DFT results

Hf4GaC2As (P-6m2, no. 187) / r²SCAN / average volume per atom: 16.0 Å^3/atom
Cs3PrEr2Te6 (C2/m, no. 12) / r²SCAN+rVV10 / average volume per atom: 39.3 Å^3/atom